PBE0-D3(BJ) on r2SCAN+rVV10 geometries run on Si52N56H16 model of Si-rich a-SiN:H with 13% hydrogen content, reaction Si-Si + HCl → Si-Cl + H-Si of one molecule with one Si-Si bond, at one representative 2.28 Å bond, attacked Si coordinated to 2 N and 2 Si, leaving Si coordinated to 2 N and 2 Si at 86°, 102° and 119° to that bond (remark: the glass is a bond-switching model; the highest of 2 saddles; the attacked bond doesn't fully break) finished: calculated zone-center band gap of the transition-state supercell = 3.15 eV
r2SCAN+rVV10 run on Zr2Al2O7 in the amorphous state, reaction Zr-O + NH3 → Zr-NH2 + H-O of one molecule with one Zr-O bond, single 2.03 Å Zr–O bond, a low-TS, low-product choice, attacked Zr linked to 7 O, leaving O linked to 1 Al and 2 Zr at angles of 104° and 129° to the bond (remark: a learned potential made the glass; the attacked bond doesn't fully break) finished: calculated zone-center band gap of the transition-state supercell = 3.63 eV, calculated product-state energy gap of the cell at the Gamma point = 3.83 eV
PBE0-D3(BJ) on r2SCAN+rVV10 geometries run on amorphous Al2SiO5, reaction Si-O + H2 → Si-H + H-O of one molecule with one Si-O bond, at one 1.57 Å bond picked for a low transition state, with the attacked Si bonded to 4 O, and the leaving O to 1 Si and 1 Al at an angle of 147° to the bond (remark: a learned potential made the glass; the highest of 2 saddles; the attacked bond doesn't fully break) finished: calculated zone-center band gap of the transition-state supercell = 5.82 eV
r2SCAN+rVV10 run on amorphous Si2N2O, reaction Si-N + HCl → Si-Cl + H-N of one molecule with one Si-N bond, at one 1.73 Å bond picked for a low transition state, with the attacked Si bonded to 1 O and 3 N, and the leaving N to 3 Si at angles of 93° and 156° to the bond (remark: a learned potential made the glass; the attacked bond doesn't fully break) finished: calculated product-state energy gap of the cell at the Gamma point = 3.33 eV
PBE0-D3(BJ) on r2SCAN+rVV10 geometries run on Nb2O5 in the amorphous state, reaction Nb-O + H2 → Nb-H + H-O of one molecule with one Nb-O bond, one representative site, d(Nb–O) = 1.89 Å, ∠Nb–O–Nb = 139°, attacked Nb bound to 7 O, leaving O to 2 Nb (remark: a learned potential made the glass) finished: calculated HOMO–LUMO gap at Γ of the initial molecule-free cell = 4.86 eV, calculated cell bandgap at the Γ point with the molecule adjacent, prior to reaction = 4.86 eV
PBE0-D3(BJ) on r2SCAN+rVV10 geometries run on In2O3 in the amorphous state, reaction In-O + H2S → In-SH + H-O of one molecule with one In-O bond, for one representative 2.15 Å In–O bond, attacked In coordinated by 6 O, leaving O by 3 In, at 90° and 119° to the breaking bond (remark: a learned potential made the glass) finished: calculated HOMO–LUMO gap at Γ of the initial molecule-free cell = 2.79 eV
PBE0-D3(BJ) on r2SCAN+rVV10 geometries run on amorphous TiO2, reaction Ti-O + CH3OH → Ti-OCH3 + H-O of one molecule with one Ti-O bond, at one 1.93 Å bond picked for a low product, with the attacked Ti bonded to 5 O, and the leaving O to 2 Ti at an angle of 155° to the bond (remark: a learned potential made the glass) finished: calculated HOMO–LUMO gap at Γ of the initial molecule-free cell = 4.97 eV, calculated cell bandgap at the Γ point with the molecule adjacent, prior to reaction = 4.78 eV
r2SCAN+rVV10 run on Ta2O5 in the amorphous state, reaction Ta-O + H2S → Ta-SH + H-O of one molecule with one Ta-O bond, one representative site, d(Ta–O) = 2.02 Å, ∠Ta–O–Ta = 167°, attacked Ta bound to 6 O, leaving O to 2 Ta (remark: a learned potential made the glass; the attacked bond doesn't fully break) finished: calculated zone-center band gap of the transition-state supercell = 2.75 eV, calculated product-state energy gap of the cell at the Gamma point = 3.07 eV
PBE0-D3(BJ) on r2SCAN+rVV10 geometries run on hydrogenated amorphous silicon carbide (SiC:H) with 42% H (modelled as Si40C44H60), reaction Si-C + CH3OH → Si-OCH3 + H-C of one molecule with one Si-C bond, at one 1.88 Å bond picked for a low transition state, with the attacked Si bonded to 4 C, and the leaving C to 4 Si at angles of 85°, 119° and 137° to the bond (remark: the glass is a bond-switching model; the attacked bond doesn't fully break) finished: calculated zone-center band gap of the transition-state supercell = 4.48 eV, calculated product-state energy gap of the cell at the Gamma point = 4.47 eV
PBE0-D3(BJ) on r2SCAN+rVV10 geometries run on InGaZnO4 in the amorphous state, reaction Ga-O + H2O → Ga-OH + H-O of one molecule with one Ga-O bond, scission of one typical 1.84 Å bond, first shell of attacked Ga: 4 O, of departing O: 2 Ga + 1 Zn, O-centered angles involving this bond 118° and 122° (remark: a learned potential made the glass) finished: calculated HOMO–LUMO gap at Γ of the initial molecule-free cell = 3.24 eV, calculated cell bandgap at the Γ point with the molecule adjacent, prior to reaction = 3.19 eV
PBE0-D3(BJ) on r2SCAN+rVV10 geometries run on TiSi2O6 in the amorphous state, reaction Ti-O + NH3 → Ti-NH2 + H-O of one molecule with one Ti-O bond, local geometry of one site selected for a low transition state: Ti–O 1.82 Å, Ti–O–Ti 131°, 4 O nearest neighbours at the attacked Ti, 2 Ti at the leaving O (remark: a learned potential made the glass) finished: calculated HOMO–LUMO gap at Γ of the initial molecule-free cell = 5.93 eV, calculated cell bandgap at the Γ point with the molecule adjacent, prior to reaction = 5.76 eV, calculated product-state energy gap of the cell at the Gamma point = 5.59 eV
PBE0-D3(BJ) on r2SCAN+rVV10 geometries run on amorphous CaMgSi2O6, reaction Ca-O + NH3 → Ca-NH2 + H-O of one molecule with one Ca-O bond, at one 2.36 Å bond picked as typical, with the attacked Ca bonded to 6 O, and the leaving O to 1 Si, 1 Mg and 1 Ca at angles of 104° and 129° to the bond (remark: a learned potential made the glass; the attacked bond doesn't fully break) finished: calculated zone-center band gap of the transition-state supercell = 5.60 eV, calculated product-state energy gap of the cell at the Gamma point = 5.43 eV
PBE0-D3(BJ) on r2SCAN+rVV10 geometries run on amorphous Ta3N5, reaction Ta-N + HBr → Ta-Br + H-N of one molecule with one Ta-N bond, at one 2.12 Å bond picked as typical, with the attacked Ta bonded to 6 N, and the leaving N to 4 Ta at angles of 88°, 99° and 171° to the bond (remark: a learned potential made the glass) finished: calculated HOMO–LUMO gap at Γ of the initial molecule-free cell = 2.97 eV, calculated cell bandgap at the Γ point with the molecule adjacent, prior to reaction = 2.97 eV, calculated product-state energy gap of the cell at the Gamma point = 2.91 eV
r2SCAN+rVV10 run on borophosphosilicate glass with three B and two P to 14 Si (modelled as Si28B6P4O75), reaction P-O + HBr → P-Br + H-O of one molecule with one P-O bond, at one 1.56 Å bond picked for a low transition state, with the attacked P bonded to 4 O, and the leaving O to 1 B and 1 P at an angle of 110° to the bond (remark: the glass is a bond-switching model) finished: calculated HOMO–LUMO gap at Γ of the initial molecule-free cell = 5.61 eV, calculated product-state energy gap of the cell at the Gamma point = 4.84 eV
PBE0-D3(BJ) on r2SCAN+rVV10 geometries run on Na2Si2O5 in the amorphous state, reaction Na-O + NH3 → Na-NH2 + H-O of one molecule with one Na-O bond, for cleavage of one typical Na–O bond of length 2.24 Å, Na center bound to 5 O, departing O bound to 1 Si and 3 Na, angles at O of 86°, 116° and 120° to the bond (remark: a learned potential made the glass; the attacked bond doesn't fully break; a higher saddle may lie on the way) finished: calculated zone-center band gap of the transition-state supercell = 4.86 eV
PBE0-D3(BJ) on r2SCAN+rVV10 geometries run on GeO2 in the amorphous state, reaction Ge-O + NH3 → Ge-NH2 + H-O of one molecule with one Ge-O bond, local geometry of one site selected for a low transition state: Ge–O 1.77 Å, Ge–O–Ge 114°, 4 O nearest neighbours at the attacked Ge, 2 Ge at the leaving O (remark: a learned potential made the glass) finished: calculated HOMO–LUMO gap at Γ of the initial molecule-free cell = 5.71 eV, calculated cell bandgap at the Γ point with the molecule adjacent, prior to reaction = 5.08 eV, calculated zone-center band gap of the transition-state supercell = 4.42 eV, calculated product-state energy gap of the cell at the Gamma point = 4.76 eV
PBE0-D3(BJ) on r2SCAN+rVV10 geometries run on Zn2SiO4 in the amorphous state, reaction Zn-O + NH3 → Zn-NH2 + H-O of one molecule with one Zn-O bond, a single bond of length 3.35 Å selected for low TS energy, target Zn bound to 3 O, departing O bound to 1 Si plus 2 Zn at 65°, 113° and 139° from the bond (remark: a learned potential made the glass; the attacked bond doesn't fully break) finished: calculated zone-center band gap of the transition-state supercell = 4.67 eV, calculated product-state energy gap of the cell at the Gamma point = 4.86 eV
r2SCAN+rVV10 run on organosilicate glass (SiCOH) with one methyl group to each Si (modelled as Si22C22O33H66), reaction Si-CH3 + CH3OH → Si-OCH3 + CH4 of one molecule with one Si-CH3 bond, at one 1.84 Å bond picked as typical, with the attacked Si bonded to 3 O and 1 C, and the leaving C to 3 H and 1 Si at angles of 110°, 111° and 112° to the bond (remark: the glass is a bond-switching model) finished: calculated HOMO–LUMO gap at Γ of the initial molecule-free cell = 5.89 eV, calculated cell bandgap at the Γ point with the molecule adjacent, prior to reaction = 5.50 eV, calculated zone-center band gap of the transition-state supercell = 5.25 eV, calculated product-state energy gap of the cell at the Gamma point = 5.92 eV
PBE0-D3(BJ) on r2SCAN+rVV10 geometries run on SnO2 in the amorphous state, reaction Sn-O + NH3 → Sn-NH2 + H-O of one molecule with one Sn-O bond, for one representative 2.06 Å Sn–O bond, attacked Sn coordinated by 5 O, leaving O by 3 Sn, at 119° and 131° to the breaking bond (remark: a learned potential made the glass) finished: calculated HOMO–LUMO gap at Γ of the initial molecule-free cell = 3.02 eV, calculated cell bandgap at the Γ point with the molecule adjacent, prior to reaction = 3.05 eV, calculated zone-center band gap of the transition-state supercell = 2.46 eV, calculated product-state energy gap of the cell at the Gamma point = 2.87 eV
PBE0-D3(BJ) on r2SCAN+rVV10 geometries run on Hf2Si2O5N2 in the amorphous state, reaction Si-N + HCl → Si-Cl + H-N of one molecule with one Si-N bond, single site selected for low ETS, d(Si–N) = 1.7 Å, attacked Si bonded to 3 O + 1 N, leaving N to 2 Si + 2 Hf at θ = 88°, 121°, 142° from this bond (remark: a learned potential made the glass; the highest of 2 saddles; the attacked bond doesn't fully break) finished: calculated zone-center band gap of the transition-state supercell = 5.01 eV
r2SCAN+rVV10 run on amorphous LaAlO3, reaction Al-O + NH3 → Al-NH2 + H-O of one molecule with one Al-O bond, at one 1.78 Å bond picked for a low transition state and for a low product, with the attacked Al bonded to 4 O, and the leaving O to 3 Al and 1 La at angles of 91°, 92° and 175° to the bond (remark: a learned potential made the glass) finished: calculated HOMO–LUMO gap at Γ of the initial molecule-free cell = 4.15 eV, calculated cell bandgap at the Γ point with the molecule adjacent, prior to reaction = 4.18 eV, calculated zone-center band gap of the transition-state supercell = 4.23 eV, calculated product-state energy gap of the cell at the Gamma point = 4.21 eV
r2SCAN+rVV10 run on HfAl2O5 in the amorphous state, reaction Al-O + H2 → Al-H + H-O of one molecule with one Al-O bond, one typical site, d(Al–O) = 1.79 Å, ∠Al–O–X = 107°, 109° and 110° to this bond, attacked Al coordination 4 O, leaving O coordination 2 Al + 2 Hf (remark: a learned potential made the glass; the attacked bond doesn't fully break) finished: calculated zone-center band gap of the transition-state supercell = 4.28 eV, calculated product-state energy gap of the cell at the Gamma point = 4.06 eV
PBE0-D3(BJ) on r2SCAN+rVV10 geometries run on As2Se3 in the amorphous state, reaction As-As + H2 → As-H + H-As of one molecule with one As-As bond, single 2.54 Å As–As bond, a low-TS choice, attacked As linked to 2 Se and 1 As, leaving As linked to 2 Se and 1 As at angles of 84° and 99° to the bond (remark: a learned potential made the glass; the gap nearly closes, so one determinant may be unreliable) finished: calculated zone-center band gap of the transition-state supercell = 0.87 eV
r2SCAN+rVV10 run on GeSe2 in the amorphous state, reaction Se-Se + H2S → Se-SH + H-Se of one molecule with one Se-Se bond, at one 2.36 Å bond picked as typical, with the attacked Se bonded to 1 Se and 1 Ge, and the leaving Se to 1 Ge and 1 Se at an angle of 98° to the bond (remark: a learned potential made the glass) finished: calculated HOMO–LUMO gap at Γ of the initial molecule-free cell = 1.17 eV, calculated cell bandgap at the Γ point with the molecule adjacent, prior to reaction = 1.18 eV, calculated product-state energy gap of the cell at the Gamma point = 1.16 eV
r2SCAN+rVV10 run on phosphosilicate glass (PSG) with P:Si = 1:8 (Si32P4O74 model), reaction P=O + H2 → P(H)-OH of one molecule with one P=O bond, one low-product-energy P=O bond of 1.45 Å, attacked P with 4 O neighbours, its double-bonded O with 1 P neighbours (remark: the glass is a bond-switching model) finished: calculated HOMO–LUMO gap at Γ of the initial molecule-free cell = 5.32 eV, calculated cell bandgap at the Γ point with the molecule adjacent, prior to reaction = 5.40 eV, calculated product-state energy gap of the cell at the Gamma point = 5.61 eV
PBE0-D3(BJ) on r2SCAN+rVV10 geometries run on amorphous hydrogenated silicon with 10 at.% hydrogen content (simulated as H12Si108), reaction Si-Si + CH3OH → Si-OCH3 + H-Si of one molecule with one Si-Si bond, for a typical Si–Si bond of 2.38 Å, with 4 Si neighbors on the attacked atom and 4 on the leaving atom, whose other bonds make angles of 96°, 110° and 131° with this bond (remark: a learned potential made the glass; the search may have missed a lower form) finished: calculated product-state energy gap of the cell at the Gamma point = 2.25 eV